Computed values

Formula & Symmetry & Functional & Remark & Result \\
\hline
AgYOS & P4/nmm & TASK & - & theoretical excess of the least direct gap over the band gap in TASK 0.00 eV \\
AlBe₂LiF₈ & C2/m & r2SCAN & - & volume 10.8 Å³/atom \\
AlCuNa₂As₂ & Pccm & HSE06 & - & theoretical least direct gap 1.34 eV \\
aurivilliusite (Hg₂OI) & - & r2SCAN & - & share of O p in the valence edge 18 % \\
Bi₅Sm₃ & I4/mmm & PBEsol with Hubbard-I f levels & - & theoretical gap in the Hubbard-I limit, where it is zero or a 4f level sets it 0.0 eV \\
PbGe₂O₆ & P3̄1m & r2SCANh & - & volume 10.6 Å³/atom \\
AlNiHf & P6̄2m & PBE & - & density 9.28 g/cm³; energy above competing phases -74 meV/atom; cohesive energy 5.51 eV/atom; states at Fermi level 0.35 per eV per atom \\
RhAuBi4 & Cm & r2SCAN & - & density 11.98 g/cm³; cohesive energy 3.06 eV/atom; states at Fermi level 0.38 per eV per atom \\
CaMn2Sn2 & I4/mmm & r2SCAN & - & largest atomic moment 3.99 μB; magnetisation 0.00 T; size of the spin polarisation at Fermi level 0.0 %; lead of parallel spins over the best other order -115 meV per magnetic atom \\
Be₂EuN₂ & I4/mcm & r2SCAN & - & bulk modulus 119 GPa \\
SrSe₇O₁₅ & Pm & r2SCAN+rVV10 & - & formation energy -1.00 eV/atom \\
Mn₅Li₁₁SbO₁₈ & Cc & r2SCAN+U & the magnetic order is undecided & magnetic moment 0.43 μB/atom \\